Calculations on the reaction BH3(g) + H* → BH2* + H2(g) (exchange with a surface group; the two bonds swap partners) at a surface Si atom on hydrogen-covered silicon (001)-2×1 surface with its in-plane lattice parameter changed by +3.0% (2.51 nm² supercell) with r2SCAN+rVV10 (remark: the saddle covers only a later part of the step) yield a B-Si distance at the transition state (a bond that the reaction forms) of 1.97 Å, a H-H distance at the transition state (a bond that the reaction forms) of 0.75 Å, a B-H distance at the transition state (a bond that the reaction breaks) of 2.42 Å, a Si-H distance at the transition state (a bond that the reaction breaks) of 3.19 Å and a lower bound on the transition state's imaginary frequency of 78 cm-1.